Calculated properties

At the DFT (PBE) level, the hafnium tungsten tantalum oxide Hf2WTaO8 (No. 65) ((001) in-plane biaxial strain of -3%, no out-of-plane cell relaxation) shows a D(E) averaged from about 0.4 eV below to about 0.4 eV above EF of 0.493 states/eV per atom.
At the DFT (PBE) level, the indium gallium aluminum nitride In2GaAl5N8 (No. 156) (biaxially strained by +1.6% in the (0001) plane) shows an average volume per atom of 12.3 Å³ per atom.